Simulation summary

| crystal | functional | CBM Rashba splitting parameter calculated with r²SCAN [eV Å] | fraction of the CBM spin texture along a single axis (r2SCAN) [%] | r2SCAN overall share of conduction-band-edge spins along a single axis [%] | valley splitting energy at the top of the valence band with the r2SCAN meta-GGA [meV] |
|---|---|---|---|---|---|
| LiGaGe-type LiZnSb | r²SCAN with spin-orbit coupling | 0.39 | 50 | 50 | 0.000 |